Q: What does r2SCAN+rVV10 give for amorphous Zr18Hf8.7La8O65.3 (remark: a learned potential made the glass; this method failed its lab check; its conductivities tend to be low)?
A: The Allen-Feldman thermal conductivity at 600 K is 0.989 W/mK.

Task: estimate the r2SCAN+rVV10 result for amorphous Hf88Ba12 oxynitride with 41% N (remark: a learned potential made the glass; this method failed its lab check; its conductivities tend to be low).
Answer: Allen-Feldman thermal conductivity at 600 K 0.824 W/mK

Q: What does r2SCAN+rVV10 give for amorphous Si14.4Ca14Al11.6O60.1 (remark: a learned potential made the glass; this method failed its lab check; its conductivities tend to be low)?
A: The Allen-Feldman thermal conductivity at 100 K is 0.481 W/mK, the Allen-Feldman thermal conductivity at 150 K is 0.666 W/mK, the Allen-Feldman thermal conductivity at 200 K is 0.788 W/mK, the Allen-Feldman thermal conductivity at 250 K is 0.871 W/mK, the Allen-Feldman thermal conductivity at 400 K is 1.01 W/mK and the Allen-Feldman thermal conductivity at 500 K is 1.05 W/mK.

Task: estimate the r2SCAN+rVV10 result for amorphous Hf60Ti40 oxide (remark: a learned potential made the glass; this method failed its lab check; its conductivities tend to be low).
Answer: Allen-Feldman thermal conductivity at 600 K 1.06 W/mK

Q: What does r2SCAN+rVV10 give for amorphous Ga18.2Hf18.2O63.6 (remark: a learned potential made the glass; this method failed its lab check; its conductivities tend to be low)?
A: The Allen-Feldman thermal conductivity at 100 K is 0.407 W/mK, the Allen-Feldman thermal conductivity at 150 K is 0.555 W/mK, the Allen-Feldman thermal conductivity at 200 K is 0.664 W/mK, the Allen-Feldman thermal conductivity at 250 K is 0.744 W/mK, the Allen-Feldman thermal conductivity at 400 K is 0.874 W/mK and the Allen-Feldman thermal conductivity at 500 K is 0.915 W/mK.

Task: estimate the r2SCAN+rVV10 result for amorphous Si26.5Na13.7O59.8 (remark: a learned potential made the glass; this method failed its lab check; its conductivities tend to be low).
Answer: Allen-Feldman thermal conductivity at 100 K 0.439 W/mK, Allen-Feldman thermal conductivity at 150 K 0.587 W/mK, Allen-Feldman thermal conductivity at 200 K 0.686 W/mK, Allen-Feldman thermal conductivity at 250 K 0.756 W/mK, Allen-Feldman thermal conductivity at 400 K 0.882 W/mK and Allen-Feldman thermal conductivity at 500 K 0.927 W/mK

Q: What does r2SCAN+rVV10 give for amorphous C51H49 at 2.168 g/cm³ (remark: a learned potential made the glass; the glass is under strong stress; this method failed its lab check; its conductivities tend to be low)?
A: The Allen-Feldman thermal conductivity at 100 K is 0.383 W/mK, the Allen-Feldman thermal conductivity at 150 K is 0.651 W/mK, the Allen-Feldman thermal conductivity at 200 K is 0.887 W/mK, the Allen-Feldman thermal conductivity at 250 K is 1.09 W/mK, the Allen-Feldman thermal conductivity at 400 K is 1.52 W/mK and the Allen-Feldman thermal conductivity at 500 K is 1.71 W/mK.

Task: estimate the r2SCAN+rVV10 result for amorphous La-doped SiO2 (23 cation % La) (remark: a learned potential made the glass; this method failed its lab check; its conductivities tend to be low).
Answer: Allen-Feldman thermal conductivity at 600 K 0.826 W/mK